[r²SCAN+rVV10] isolated Au atom on 2×1-reconstructed Si(100) with each dimer atom capped by one Cl (remark: it lies within the top layers, so is no ordinary adatom): d_min(adatom–Si) at the lowest-energy adsorption site = 2.65 angstrom, elevation above the unadsorbed surface's outermost atom at the energetically lowest site = -2.25 angstrom, q_Bader at the most stable adsorption site = -0.37 e, adatom spin moment magnitude (Hirshfeld) at the preferred adsorption site = 0.25 μ_B
[r²SCAN+rVV10] one Pt adatom on a bare (010)-oriented NiSi surface (Pnma cell with its shortest axis along b) (remark: probably depends on the cell's size; the thin slab distorts; the surface is metastable, as it has a lower form): d_min(adatom–Si) at the saddle point of the lowest-energy hopping path = 2.23 angstrom, Δz from the clean surface's topmost atom, at the saddle point of the hop with the lowest activation energy = 1.50 angstrom, Bader charge at the saddle point of the lowest-barrier hop = -1.24 e, magnitude of the Hirshfeld atomic spin population N↑ − N↓ of the adatom at the easiest hop's saddle point = 0.00 μ_B